Computed values

compound, space group, method, result, measured
barium gallate (BaGa2O4), Cc, r2SCAN shifted to the HSE06 gap, RI at 589 nm (along b) 1.75; n(589 nm) at 8° from the a axis 1.76; refractive index n for 589 nm light polarised almost normal to the a–b plane 1.79, -
Ba2F2Fe2OS2, I4/mmm, r2SCAN shifted to the HSE06 gap, n⊥c (λ = 589 nm) 2.19; index of refraction along c at a wavelength of 589 nm 2.01, -
RhSbP, P21/c, r2SCAN shifted to the HSE06 gap, RI at 589 nm (along b) 4.47; principal refractive index at 589 nm (axis inclined 31° to c) 4.77; n(589 nm) at 54° from the a axis 5.39, -
Sr2YNpO6, P21/c, r2SCAN shifted to the HSE06 gap, n(589 nm) at 55° from the a axis 1.95; RI at 589 nm (along b) 1.96; principal refractive index at 589 nm (axis inclined 20° to c) 1.97, -
CeNaSTe, R3m, r2SCAN+rVV10 shifted to the HSE06 gap, n⊥c (λ = 589 nm) 2.51; index of refraction along c at a wavelength of 589 nm 2.36, -
O4SeTe, Pmmn, r2SCAN+rVV10 shifted to the HSE06 gap, index of refraction along a at a wavelength of 589 nm 2.32; RI at 589 nm (along b) 2.25; index of refraction along c at a wavelength of 589 nm 1.95, -
SrCaIn2Br6, R3, r2SCAN+rVV10 shifted to the HSE06 gap, n⊥c (λ = 589 nm) 2.01; index of refraction along c at a wavelength of 589 nm 1.98, -
C6H38B2MgN18, R-3, r2SCAN+rVV10 shifted to the HSE06 gap, n⊥c (λ = 589 nm) 1.64; index of refraction along c at a wavelength of 589 nm 1.66, -
Ag2BFO2, Cmcm, r2SCAN shifted to the HSE06 gap, index of refraction along a at a wavelength of 589 nm 1.83; RI at 589 nm (along b) 1.88; index of refraction along c at a wavelength of 589 nm 1.87, -
HgK2O4Ti, C2, r2SCAN shifted to the HSE06 gap, RI at 589 nm (along b) 1.83; n(589 nm) at 6° from the a axis 1.83; refractive index n for 589 nm light polarised almost normal to the a–b plane 1.99, -
hafnium disulphide (HfS2), R-3m, r2SCAN+rVV10 shifted to the HSE06 gap, n⊥c (λ = 589 nm) 3.16; index of refraction along c at a wavelength of 589 nm 2.63, HfS2 (P-3m1): refractive index 2.49
CrLuO6Sr2, C2/m, r2SCAN+U shifted to the HSE06 gap, RI at 589 nm (along b) 2.48; principal refractive index at 589 nm (axis inclined 20° to c) 2.57; n(589 nm) at 56° from the a axis 2.78, -